Calculated properties

[r²SCAN on HSE06 geometries] m-HfO2, Ti_Hf center, charge -1, spin 1/2, about C1 symmetry, nucleus: O with 2 Hf at 2.02 to 2.04 Å and 1 Ti at 2.06 Å, 2.06 Å from the atom with the most spin (remark: in a test radical the isotropic part was over 25% off the all-electron value): isotropic ¹⁷O hyperfine coupling a = 2.81 MHz, axial ¹⁷O hyperfine coupling b (A∥ = a + 2b) = -1.20 MHz
[DD-PBE0 on HSE06 geometries] alpha-quartz SiO2 [P3221], Fe on Si's site, charge -1, spin 5/2, about C2 symmetry, nucleus: O with 2 Si at 1.61 to 1.63 Å, 4.31 Å from the atom with the most spin, mean of 2 alike: isotropic ¹⁷O hyperfine coupling a = -0.30 MHz, axial ¹⁷O hyperfine coupling b (A∥ = a + 2b) = -0.23 MHz, quadrupole coupling eQVzz/h of ¹⁷O = -5.16 MHz, net spin on the atom (in its Voronoi cell) = 0.004 electrons
[PBEsol on HSE06 geometries] theta-Al2O3, N_O center, charge 0, spin 1/2, on the O site with 3 Al at a mean 1.79 Å, about Cs symmetry, nucleus: O with 4 Al at 1.79 to 2.00 Å, 2.86 Å from the atom with the most spin, mean of 2 alike: isotropic ¹⁷O hyperfine coupling a = -0.23 MHz, axial ¹⁷O hyperfine coupling b (A∥ = a + 2b) = -1.39 MHz, quadrupole coupling eQVzz/h of ¹⁷O = -0.86 MHz, net spin on the atom (in its Voronoi cell) = 0.006 electrons